Formula  Space group  System  Functional  Result
trigonal AuInNi2Sn4  P-3m1  (11-20) in-plane biaxial strain of +1%, no out-of-plane cell relaxation  r²SCAN  mean distance to the nearest neighbour 2.656 Å; shortest distance from In to its first shell of neighbours 2.695 Å; longest distance from In to its first shell of neighbours 2.695 Å
cubic C4TaTi3  Pm-3m  lattice fixed to that of Hf3TaC4  r²SCAN  mean distance to the nearest neighbour 2.292 Å; mean distance from the Ti site to its 6 nearest neighbours 2.292 Å
La4CoBiSb  Amm2  +3% uniaxial strain along [100], other dimensions held  r²SCAN  mean distance to the nearest neighbour 2.930 Å; shortest distance from La to its first shell of neighbours 2.491 Å; longest distance from La to its first shell of neighbours 2.933 Å
trigonal La3Lu2O9Y  P3m1  (10-10) in-plane biaxial strain of -3%, no out-of-plane cell relaxation  r²SCAN  mean distance to the nearest neighbour 2.277 Å; shortest distance from Lu to its first shell of neighbours 2.150 Å; longest distance from Lu to its first shell of neighbours 2.200 Å